Simulation summary

Within r²SCAN, Zn₄Al in R3̄m is found to have a C11 of 114 GPa, a C12 of 62.5 GPa, a C13 of 81.6 GPa, a C33 of 114 GPa, a C44 of 30.3 GPa and a C14 of 23.0 GPa.
BaZn2(AsO4)2 in P21/c was studied in r²SCAN, where its C46 equals -5.6 GPa.